At the r²SCAN+U level, KCr22S36 (P-1) (remark: the magnetic order is undecided) shows a maximum magnetic moment on an individual atom of 2.89 μ_B, a magnetization of 0.60 T, a magnitude of the spin polarisation P at the Fermi energy of 100 % and an energy of the lowest non-ferromagnetic order relative to the ferromagnetic state of 0.0 meV per magnetic atom.

At the DFT-r2SCAN level, SnTaY₂C₂ (P6₃/mmc, #194) shows an average volume per atom of 17 Å³ per atom.

According to DFT-r2SCAN, Al3O4 (C2) has a net spin moment of 0.0 Bohr magnetons per atom.

At the the study of a defect (r²SCAN+rVV10, against HSE06's band edges, with one trapped carrier's self-interaction removed) level, As on Se's site in CdBe3Se4 (Pmn21) shows a defect formation energy at mid-gap under the most favorable growth conditions of 0.40 eV.